We ran PET-OMat-S (machine-learned potential) on CoZn₈ (P-62m, No. 189) and found that its E_f is 0.01 eV/atom.

We ran PBEsol on LiLuSeS (P1, No. 1) and found that its E_f is -1.77 eV/atom.

When Ti₂V₂W₃ (R-3m, No. 166) is calculated with HSE06 (remark: doubtful: it includes the strain energy of another functional's geometry), the E_f is 0.00 eV/atom.

When LiCu2Ag2Zn4 (Immm) is calculated with HSE06, the E_f is -0.08 eV/atom.

We ran PET-MAD-S 1.6 (machine-learned potential) on ordered CuIn₀.₅Al₀.₅S₂ (I-42m, No. 121) and found that its E_f is -0.83 eV/atom.

When Ni3AsS (Pmc21) is calculated with PBEsol, the E_f is -0.36 eV/atom.

When La4Si3 (I-43d) is calculated with PBEsol, the E_f is -0.65 eV/atom.

We ran LDA on a nanosheet of MnSn₂O₂Cl₂ (C2/m, No. 12) (1 monolayer) (remark: not the ground state; doubtful: it includes the strain energy of another functional's geometry) and found that its E_f is -1.32 eV/atom.

When CrIr₄ (I4/m, No. 87) is calculated with HSE06 (remark: doubtful: it includes the strain energy of another functional's geometry), the E_f is 0.13 eV/atom.

We ran HSE06 on IrCo₃Si₂ (Pmc2₁, No. 26) (remark: doubtful: it includes the strain energy of another functional's geometry) and found that its E_f is -0.38 eV/atom.

When LaCrAs₂ (R-3m, No. 166) is calculated with WC (remark: doubtful: it includes the strain energy of another functional's geometry), the E_f is -0.79 eV/atom.

We ran r²SCAN on rubidium hexafluorohafnate(IV) (P-3m1, No. 164) and found that its E_f is -3.75 eV/atom.

When NiAu₂ (C2/m, No. 12) is calculated with MACE-MPA-0 (machine-learned potential), the E_f is 0.07 eV/atom.

When InAl₅As₆ (C2, No. 5) is calculated with LDA (remark: doubtful: it includes the strain energy of another functional's geometry), the E_f is -0.45 eV/atom.

When YNiIn (P-62m, No. 189) is calculated with PBEsol, the E_f is -0.55 eV/atom.

We ran PBEsol on ordered Li₂BaCd₂Si₁.₅Ge₀.₅ (Cm, No. 8) and found that its E_f is -0.36 eV/atom.